First-principles data

w-Al0.67Sc0.33N(0001) capacitor (Mo(110) electrodes, shorted, V = 0), 8 cation planes thick, ordered alloy with zigzag chains of the rarer cation, bcc Mo strained to fit the film, abrupt single-domain model, with 1/3 N added for each outermost cation at its top interface, polarized away from the top interface, planes counted from the interface that the polarization points away from / r2SCAN+rVV10 (remark: not checked against measurements; an electrode reconstructed) / out-of-plane polar cation-anion offset in cation plane 1 0.52 Å / out-of-plane polar cation-anion offset in cation plane 2 0.50 Å / out-of-plane polar cation-anion offset in cation plane 3 0.51 Å / out-of-plane polar cation-anion offset in cation plane 4 0.51 Å / out-of-plane polar cation-anion offset in cation plane 5 0.51 Å / out-of-plane polar cation-anion offset in cation plane 6 0.51 Å
a shorted capacitor of wurtzite AlN (0001) between Al(111) electrodes, 8 cation planes thick, fcc Al strained to fit the film, abrupt single-domain model, polarized from bottom to top, with one N vacancy in the layer of cation plane 2 from the bottom, one per 58 Å², neutral cell, planes counted from the interface that the polarization points away from / r2SCAN+rVV10 (remark: not checked against measurements; an electrode reconstructed) / out-of-plane polar cation-anion offset in cation plane 1 0.51 Å / out-of-plane polar cation-anion offset in cation plane 2 0.58 Å / out-of-plane polar cation-anion offset in cation plane 3 0.60 Å / out-of-plane polar cation-anion offset in cation plane 4 0.60 Å / out-of-plane polar cation-anion offset in cation plane 5 0.60 Å / out-of-plane polar cation-anion offset in cation plane 6 0.60 Å
shorted parallel-plate capacitor made of (0001)-oriented WZ Al0.67Sc0.33N and (111)-oriented, titanium-terminated TiN electrodes, 8 cation planes thick, ordered alloy with zigzag chains of the rarer cation, rock-salt TiN strained to fit the film, abrupt single-domain model, polarized from bottom to top, with one added H atom in the top electrode, one per 55 Å², neutral cell, planes counted from the interface that the polarization points away from / r2SCAN+rVV10 (remark: not checked against measurements; the electrode is strained by up to 5.6%) / out-of-plane polar cation-anion offset in cation plane 1 0.63 Å / out-of-plane polar cation-anion offset in cation plane 2 0.52 Å / out-of-plane polar cation-anion offset in cation plane 3 0.53 Å / out-of-plane polar cation-anion offset in cation plane 4 0.54 Å / out-of-plane polar cation-anion offset in cation plane 5 0.54 Å / out-of-plane polar cation-anion offset in cation plane 6 0.54 Å
(111)-oriented polar orthorhombic HfO2 (space group Pca2_1) between short-circuited (0001)-oriented ruthenium electrodes, 6 cation planes thick, hcp Ru strained to fit the film, abrupt single-domain model, polarization counted from cubic fluorite, polarized from bottom to top, with one O vacancy just under cation plane 6 from the bottom (by its place in the cubic fluorite), on a site that is threefold in the bulk, one per 45 Å², neutral cell, planes counted from the interface that the polarization points away from / r2SCAN+rVV10 (remark: not checked against measurements) / out-of-plane polar cation-anion offset in cation plane 1 0.13 Å / out-of-plane polar cation-anion offset in cation plane 2 0.16 Å / out-of-plane polar cation-anion offset in cation plane 3 0.15 Å / out-of-plane polar cation-anion offset in cation plane 4 0.15 Å / out-of-plane polar cation-anion offset in cation plane 5 0.15 Å / out-of-plane polar cation-anion offset in cation plane 6 0.43 Å
a shorted capacitor of wurtzite Al0.67Sc0.33N (0001) between Pt(111) electrodes, 8 cation planes thick, ordered alloy with zigzag chains of the rarer cation, fcc Pt strained to fit the film, abrupt single-domain model, with Ti in place of the metal of the electrode's first plane at its top interface, polarized toward the top interface, planes counted from the interface that the polarization points away from / r2SCAN+rVV10 (remark: not checked against measurements; an electrode reconstructed) / out-of-plane polar cation-anion offset in cation plane 1 0.41 Å / out-of-plane polar cation-anion offset in cation plane 2 0.47 Å / out-of-plane polar cation-anion offset in cation plane 3 0.47 Å / out-of-plane polar cation-anion offset in cation plane 4 0.47 Å / out-of-plane polar cation-anion offset in cation plane 5 0.47 Å / out-of-plane polar cation-anion offset in cation plane 6 0.47 Å
a shorted capacitor of wurtzite Al0.67Sc0.33N (0001) between Ru(0001) electrodes, 8 cation planes thick, ordered alloy with zigzag chains of the rarer cation, hcp Ru strained to fit the film, abrupt single-domain model, with 1/3 N added for each outermost cation at its top interface, polarized away from the top interface, planes counted from the interface that the polarization points away from / r2SCAN+rVV10 (remark: not checked against measurements) / out-of-plane polar cation-anion offset in cation plane 1 0.47 Å / out-of-plane polar cation-anion offset in cation plane 2 0.49 Å / out-of-plane polar cation-anion offset in cation plane 3 0.49 Å / out-of-plane polar cation-anion offset in cation plane 4 0.50 Å / out-of-plane polar cation-anion offset in cation plane 5 0.50 Å / out-of-plane polar cation-anion offset in cation plane 6 0.49 Å